Computed values

## WMoS2Te2 (P3m1), +3% biaxial strain in the (0001) plane
PBE+D3(BJ) results
strain energy per atom: 23.43 meV per atom
avg. in-plane stress (+ = tension): 5.841 GPa

## Fe4Co5Pt (Cmmm, #65), +0.5% uniaxial strain along [001]
PET-OMat-S (machine-learned potential) results
strain energy per atom: 0.129 meV per atom
uniaxial tensile stress (negative in compression): 0.692 GPa

## VZrSe4, freestanding sheet, +2.4% biaxial strain in its plane
MACE-MPA-0 (machine-learned potential) results
strain energy per atom: 8.139 meV per atom
mean normal membrane stress (tension positive): 1.347 N/m

## 1T-HfSe2 (P-3m1, #164), +0.8% uniaxial strain along [11-20]
DFT-LDA results
strain energy per atom: 0.487 meV per atom
uniaxial tensile stress (negative in compression): 0.935 GPa

## In4Ga4SSe7 (P3m1, #156), -1.5% biaxial strain in the (0001) plane
r2SCAN+D3(BJ) results
strain energy per atom: 4.185 meV per atom
avg. in-plane stress (+ = tension): -1.668 GPa

## Ti2Ta2NbCo5 (P4/mmm, #123), -3% biaxial strain in the (110) plane
PET-OMAD-S (machine-learned potential) results
strain energy per atom: 16.57 meV per atom
avg. in-plane stress (+ = tension): -6.893 GPa

## TiMo2SnS8 (C2/m), +1.6% biaxial strain in the (001) plane
PET-OMat-S (machine-learned potential) results
strain energy per atom: 3.470 meV per atom
avg. in-plane stress (+ = tension): 1.620 GPa

## Ge2BiSb3Te8 (Cm, #8), -2.4% uniaxial strain along [100], other dimensions held
MACE-MPA-0 (machine-learned potential) results
strain energy per atom: 2.616 meV per atom
uniaxial tensile stress (negative in compression): -1.059 GPa

## Fe3CoPt3Ni5 (Pmm2, #25), +3% biaxial strain in the (001) plane
EAM (force field) results
strain energy per atom: 5.783 meV per atom
avg. in-plane stress (+ = tension): 2.083 GPa

## Mg3CuO4 (Pm-3m, #221), +0.5% biaxial strain in the (001) plane
PET-OMat-S (machine-learned potential) results
strain energy per atom: 0.410 meV per atom
avg. in-plane stress (+ = tension): 1.334 GPa

## MgZn5O6 (Cm), -3.6% biaxial strain in the (001) plane
SevenNet-0 (machine-learned potential) results
strain energy per atom: 22.10 meV per atom
avg. in-plane stress (+ = tension): -8.154 GPa

## TiW2 (Cmmm), +0.75% biaxial strain in the (001) plane
EAM (force field) results
strain energy per atom: 2.436 meV per atom
avg. in-plane stress (+ = tension): 3.121 GPa

## Pb3Ge2Te5 (R-3m, #166), +2% biaxial strain in the (10-10) plane, other dimensions held
PET-OMat-S (machine-learned potential) results
strain energy per atom: 7.433 meV per atom
avg. in-plane stress (+ = tension): 1.742 GPa

## PbCd2S3 (Cc, #9), -2.4% uniaxial strain along [010]
SevenNet-l3i5 (machine-learned potential) results
strain energy per atom: 0.546 meV per atom
uniaxial tensile stress (negative in compression): -0.223 GPa

## CdZnSe2 (R3m, #160), +3% biaxial strain in the (0001) plane
PBE+D3(BJ) results
remark: doubtful: it includes the strain energy of another functional's geometry
strain energy per atom: 11.16 meV per atom

## Li2AsPS6 (Cm), +1% biaxial strain in the (100) plane
DFT (PBE) results
strain energy per atom: 0.304 meV per atom
avg. in-plane stress (+ = tension): 0.218 GPa

## InGaSTe (Pm, #6), +2.4% biaxial strain in the (001) plane
MACE-MPA-0 (machine-learned potential) results
strain energy per atom: 2.600 meV per atom
avg. in-plane stress (+ = tension): 0.794 GPa

## CdI2-type MgI2 (P-3m1, #164), +1.12% shear strain between [1-100] and [11-20]
DFT-LDA results
strain energy per atom: 0.224 meV per atom
σ_shear: 0.204 GPa

## berlinite (AlPO4) (P3121, #152), -2.4% biaxial strain in the (11-20) plane, other dimensions held
DFT (PBE) results
strain energy per atom: 4.477 meV per atom
avg. in-plane stress (+ = tension): -2.145 GPa

## K2AuAs (Cmcm, #63), -2% biaxial strain in the (001) plane
PET-MAD-S 1.6 (machine-learned potential) results
strain energy per atom: 3.253 meV per atom
avg. in-plane stress (+ = tension): -0.938 GPa

## TiAl3-type VPt3, -1% uniaxial strain along [110]
PET-OMat-S (machine-learned potential) results
strain energy per atom: 1.410 meV per atom
uniaxial tensile stress (negative in compression): -3.118 GPa

## Pb2ZrTiO6 (P4mm, #99), -2.4% biaxial strain in the (100) plane
DFT (PBEsol) results
strain energy per atom: 11.72 meV per atom
avg. in-plane stress (+ = tension): -6.172 GPa

## RhPtO4 (Cmmm, #65), -0.75% uniaxial strain along [010]
MACE-MPA-0 (machine-learned potential) results
strain energy per atom: 0.525 meV per atom
uniaxial tensile stress (negative in compression): -2.075 GPa

## Ta3Ru2 (P4/mmm, #123), -0.5% biaxial strain in the (100) plane
PET-MAD-S 1.6 (machine-learned potential) results
strain energy per atom: 0.388 meV per atom
avg. in-plane stress (+ = tension): -0.818 GPa